Calculated properties

I-covered Nb(110) at a coverage of 9.8 I atoms/nm², starting from the clean surface, reaction I(g) → I(surface), 0.92 nm² surface cell
functional: RPBE//r²SCAN+rVV10
remark: r2SCAN+rVV10 missed its lab check; a rebuilt layer, which a real surface needn't reach
mean reaction energy between zero coverage and this coverage: -2.36 eV

Re cluster of 5 atoms on β-Si3N4(10-10) carrying 4.5 NH2/nm² and 4.5 NH/nm², best structure from the search, no reaction with the substrate
functional: DFT-PBEsol
remark: the same calculation in r2SCAN+rVV10 missed its lab check; may include a change of the surface itself; rests on an intact structure that is metastable against reacting with the surface
−E_form per atom of the adsorbed cluster, relative to isolated adatoms (positive = stable): 4.58 eV
adatom detachment energy (one atom, final state an isolated adatom): 5.77 eV
formation energy per metal atom (reference: bulk metal): 3.53 eV
average energy per atom needed to remove all atoms of the cluster from the surface to vacuum as free atoms: 5.26 eV
energy required to break up into separate 3- and 2-atom clusters on the surface: 6.34 eV

rhombohedral antimony(III) telluride in R-3m, rhombohedral, cobalt interstitial, under the most favourable growth conditions for the dopant, Δμ_Co = -0.37 eV relative to the elemental phase
functional: r²SCAN+rVV10 with HSE06 band edges
remark: an unsure finite-size correction; a lower state may be missing; not checked against measurements
ΔEf(q = +3) with the Fermi energy at the VBM: 2.14 eV
ΔEf(q = +2) with the Fermi energy at the VBM: 1.43 eV
ΔEf(q = +1) with the Fermi energy at the VBM: 1.28 eV
midgap formation energy: 1.50 eV

hydroxylated α-Al2O3(0001) surface bearing 15.3 bridging OH per nm², reaction O-H* + BEt3 → O-BEt2* + C2H6 (first ligand exchange), 1.37 nm² supercell
functional: r²SCAN+rVV10
remark: other bonds change too
saddle-point distance R(H···C) of the bond formed in the reaction: 1.49 Å
saddle-point distance R(B···O) of the bond formed in the reaction: 1.52 Å
saddle-point distance R(O···H) of the bond broken in the reaction: 1.16 Å
saddle-point distance R(B···C) of the bond broken in the reaction: 1.95 Å
lower bound on the imaginary frequency of the transition state: 706 cm⁻¹

γ-InSe (R3m) with Br on 3.12% of the Se sites (5.3×10²⁰ cm⁻³), bulk layered crystal, periodic array of neutral dopants, site beside 3 In (in its layer's upper half, along z), at the undoped r2SCAN+rVV10 lattice, site symmetry 3m, no spin-orbit coupling
functional: r²SCAN on r²SCAN+rVV10 geometries
remark: not checked against measurements; another form is close in energy, and other methods may prefer it
VBM energy of the doped crystal relative to the pristine VBM, after alignment at the host cores: -0.052 eV
unfolded spectral weight of the valence band maximum: 98 %
Br share of the VB edge: 0.7 %
EC(doped) − EC(undoped) with the host cores aligned: -0.065 eV
spectral weight retained by the conduction band edge: 99 %
Br character at the bottom of the conduction band: 1.1 %

ZnO with dual cation substitution by Li (16.7%) and Al (16.7%) in the layered-hexagonal (h-BN-type) phase, layers held planar, cell and ions relaxed to zero stress, single Zn32Li8Al8O48 SQS cell
functional: DFT (LDA)
remark: not checked against measurements
energy relative to the wurtzite-type (B4) structure: 67.6 meV per formula unit

tantalum interstitial in amorphous Si3N4, q = +3, ensemble mean over amorphous models, lowest-energy site in each
functional: DFT (r2SCAN)
remark: a learned potential made the glass; the guest binds to a flaw of the glass in some cells
Bader charge of Ta: 2.37 e
net spin moment: 0.0 Bohr magnetons

SiO2 on (001)-oriented Si (structure model 3), Si dangling bond (backed by three Si, a centre of the Pb family) near the interface, 0.9 Å into the Si from interface 1, total charge 0, reaction: Si-H + HF → Si-F + H2
functional: r²SCAN+rVV10 + transition-state theory with a kT/h prefactor
remark: one path at one site in one model; not checked against measurements
log10(kf/s⁻¹) with zero-point energy correction at 125 °C: -4.8
log10(kf/s⁻¹) with zero-point energy correction at 400 °C: 2.7

amorphous In-Zn oxide (In:Zn = 5:1), In atom (with a share of the trapped electrons; neighbours O at 2.10, 2.17 and 2.24 Å; nearest metal In at 2.78 Å; 3.39 Å from the defect) at an O vacancy holding one H (charge -1; as H on metal; the missing O was bonded to 3 In; nearest metals In at 1.9 Å, In at 2.0 Å, In at 3.4 Å, In at 3.5 Å and Zn at 3.5 Å)
functional: DFT (r2SCAN)
remark: such values missed their lab check, which had only other elements; a learned potential made the glass; it may ionize in a larger cell; metals trap two of the electrons, and in HSE06 such forms are almost never as stable as charge +1; the sign means little, as η is near 1
C_Q(¹¹⁵In): -416 MHz
asymmetry ηQ of the quadrupole coupling tensor: 0.98

the reaction HCOOH* → HCOO* + H* on Ru(0001) precovered with 1.9 (MeCp) per nm², 1.59 nm² cell
functional: rev-vdW-DF2
remark: this method missed its lab check on clean surfaces' barriers; any barrier to entering the layer is left out
energy of the activated complex relative to the reactant in the gas phase: -0.58 eV

amorphous Ga-Zn oxide (Ga:Zn = 2:1), O atom (bonded to 3 Ga; 3.03 Å from the defect) at interstitial H (charge -1; as H on metal; nearest metals Ga at 1.6 Å, Zn at 2.5 Å, Zn at 3.0 Å, Zn at 3.1 Å and Zn at 3.2 Å)
functional: HSE06 on r²SCAN geometries
remark: such values missed their lab check; a learned potential made the glass; usually not the lowest form at this charge
¹⁷O quadrupolar coupling constant C_Q: 4.48 MHz

La/Nb co-substituted Pca2₁ ZrO2 (La on 6.25% of cation sites, Nb on 6.25% of cation sites), polar-phase (001) in-plane lattice, ε∥ = +2%, this phase in its lowest-energy epitaxial orientation, single quasirandom Zr28La2Nb2O64 supercell
functional: DFT (r2SCAN)
remark: not checked against measurements
pseudocubic lattice parameter, shortest axis: 5.056 Å
second-longest pseudocubic lattice parameter: 5.211 Å
longest pseudocubic lattice parameter: 5.418 Å